Simulation summary

1. diamond(110) surface, elsewhere covered by H, reaction NH2* → NH* + H* (decomposition of an adsorbed fragment; the group's H moves to a surface C atom that is bonded to its site) at two bonded surface atoms (C-NH2 and bare C), 1.07 nm² supercell: HSE06-D3(BJ)//r²SCAN+rVV10 with a ωB97M-V cluster correction (remark: not checked against measurements) ΔE -0.03 eV
2. *Hf(NH2)I4 → *Hf(NH2)I3 + *I on the Hf/N-terminated HfN(100) facet: r²SCAN+rVV10//rev-vdW-DF2 (remark: this method puts whole depositions too far uphill) ΔEr (each adsorbed species calculated separately) -1.03 eV
3. elementary step CH3CH2OH(ad) → CH3CHOH(ad) + H(ad) on acac-modified Ru(0001) (ligand density 2.5 nm⁻²), 1.59 nm² cell, acac: acetylacetonate: optB88-vdW//rev-vdW-DF2 (remark: not checked against measurements) ΔEr (each adsorbed species calculated separately) 0.05 eV
4. hydrogen-passivated (2×1) reconstruction of the germanium (001) surface, outside the reaction site, reaction SbH3(g) → SbH2* + H* (dissociative adsorption; SbH2 goes to the Sn atom and H to the Ge atom) at the two atoms of one dimer (bare Ge and bare Sn), 2.56 nm² surface cell: HSE06-D3(BJ)//r²SCAN+rVV10 with a ωB97M-V cluster correction (remark: not checked against measurements; one fragment hasn't reached its own site; other bonds change too) product energy referenced to the separated reactants -1.74 eV
5. the reaction Ru(acac)(CO)* → Ru(acac)* + CO* on Al/Ru-terminated RuAl(110), acac: acetylacetonate: RPBE//rev-vdW-DF2 (remark: this method puts whole depositions too far uphill) ΔEr (each adsorbed species calculated separately) -0.27 eV
6. (110) face of GaAs with no preadsorbed species, etch step (*As)2(*AsBr)GaBr → the surface without it + GaBr(g) (GaBr leaving; once the site has reacted with 1 Br2), 1.35 nm² surface cell: r²SCAN+rVV10 (remark: not checked against measurements) reaction energy to separated products 2.73 eV, desorption energy of the gas-phase product 1.20 eV
7. clean Pt(111), reaction GeH4 → GeH3* + H* (dissociative adsorption), 1.07 nm² surface cell: RPBE//r²SCAN+rVV10 (remark: not checked against measurements; its electronic state is in doubt; other bonds change too) product energy referenced to the separated reactants -1.63 eV
8. reaction Co(tmeda)Cl2* + Si* → Co(tmeda)Cl* + SiCl* on Si-terminated CoSi2(111), tmeda: tetramethylethylenediamine: rev-vdW-DF2 (remark: this method puts whole depositions too far uphill) ΔEr (each adsorbed species calculated separately) -0.83 eV
9. reaction HI* → H* + I* on Ir(111) precovered with 2.5 Me-amd per nm², 1.61 nm² cell, Me-amd: N,N'-dimethylacetamidinate: rev-vdW-DF2 (remark: not checked against measurements) ΔEr (each adsorbed species calculated separately) -1.71 eV
10. adsorbate-free InN(11-20), reaction SiH4(g) → SiH3* + H* (dissociative adsorption; SiH3 goes to the N atom and H to the In atom) at two bonded surface atoms (bare In and bare N), 1.40 nm² surface cell: HSE06-D3(BJ)//r²SCAN+rVV10 (remark: not checked against measurements) product energy referenced to the separated reactants -2.29 eV
11. decomposition of surface-bound Rh(CH2CHCH2)2 to surface-bound Rh(CH2CHCH2)(CH2CHCH) and hydrogen adatom on Rh(100): rev-vdW-DF2 (remark: this method puts whole depositions too far uphill) ΔEr (each adsorbed species calculated separately) -0.20 eV
12. otherwise adsorbate-free Si0.5Ge0.5(001) 2×1 surface, epitaxially strained to Si (−2.0%), reaction BH2* → BH* + H* (decomposition of an adsorbed fragment; the group's H moves to a surface Si atom that is three or more bonds from its site, and its B atom bonds to a surface Si atom that is two bonds from its site) at the two atoms of one dimer (Si-BH2 and Si-H), 2.36 nm² surface cell: r²SCAN+rVV10 (remark: not checked against measurements; a state with two lone dangling bonds may have a lower, spin-polarized form; one random arrangement of the alloy; the surface rearranged as it relaxed) reaction energy ΔE -0.43 eV